Simulation summary

decomposition of adsorbed SiH₄ to adsorbed SiH₃ and adsorbed H on silicon-terminated TiSi(210) (indexed with b < c < a) | rev-vdW-DF2 (remark: this method missed its lab check) | forward activation barrier from the adsorbed reactant: 0.27 eV | E_a,app (from the gas-phase reactant): -0.86 eV
4H-carborundum, pair made of B substituting for Si and O substituting for C, 4H polytype, charge 0, spin 1/2, on the hexagonal site of C and the quasi-cubic site of Si, about Cs symmetry, nucleus: B with 3 C at 1.65 Å, part of the defect and with the most spin | PBEsol on HSE06 geometries | ¹¹B isotropic HFCC: 23.3 MHz | dipolar hyperfine coupling T of ¹¹B (A∥ = a_iso + 2T): 13.0 MHz | nuclear quadrupole coupling constant of ¹¹B: 2.65 MHz | Voronoi atomic spin population ρ: 0.196 electrons